HSE06 gives the C interstitial at SiO$_2$/4H-SiC interfaces on the two polar faces (4.2 Å into the 4H-SiC from interface 1, the Si face, (0001), of 4H-SiC against SiO$_2$, bonded to 1 C + 2 Si at charge +2, bonded to 1 C + 3 Si at charge -2) (remark: one site in one model; one charge is only metastable; its depth differs with its charge; this method missed its lab check) a vertical level above valence band of 4H-SiC (charge -1 to -2) of 3.48 eV, a relaxation energy after the vertical transition (charge -1 to -2) of 0.29 eV, a vertical level above valence band of 4H-SiC (charge -2 to -1) of 2.86 eV, a relaxation energy after the vertical transition (charge -2 to -1) of 0.32 eV and a mass-weighted displacement ΔQ between the charge states (-1/-2) of 0.8 amu^½ Å.